{"formula": "Al", "sg": "Fm-3m, no. 225", "case": "In substituting for Al at the (111) coherent twin boundary, with respect to the same site in the bulk", "xc": "RPBE on rescaled r2SCAN geometries (VASP)", "remark": "not checked against measurements", "site energy (0.0 Å from the fault's middle, in hexagonal stacking) [eV]": -0.053, "site energy (2.3 Å from the fault's middle, in cubic stacking) [eV]": -0.009}
{"formula": "aqueous [TiOF2(OH)2]²⁻", "case": "square pyramidal, singlet", "xc": "B3LYP-D4/C-PCM with 12 explicit outer waters", "mean bond length from Ti to F [Å]": 1.936, "mean bond length from Ti to oxo [Å]": 1.694, "mean bond length from Ti to hydroxide [Å]": 1.954, "number of hydrogen bonds donated to the outer waters": 1, "number of hydrogen bonds accepted from the outer waters": 10}
{"formula": "2×1-reconstructed (100) face of silicon with one chlorine atom chemisorbed on every dimer atom", "case": "band of the Si-Cl stretch of Cl bonded to Si (mixed with the motion of the slab's own bonds; the lower in wavenumber of 2 such; 7 modes per cell), 1.2 nm² supercell", "xc": "rev-vdW-DF2", "harmonic wavenumber (intensity-weighted mean) [cm-1]": 528}
{"formula": "isolated Sc⁰–Co⁰ atom pair", "case": "lowest-lying state found, unrestricted orbitals", "xc": "scalar-relativistic r2SCAN", "expectation value of S² (1.1 Å apart)": 0.00, "expectation value of S² (1.2 Å apart)": 0.00, "expectation value of S² (1.3 Å apart)": 0.00, "expectation value of S² (1.4 Å apart)": 0.01, "expectation value of S² (1.5 Å apart)": 0.01, "expectation value of S² (1.6 Å apart)": 0.00}